{"compound": "VPt5", "space_group": "P4/mmm", "method": "GGA-PBEsol", "volume [Å³/atom]": 14.6}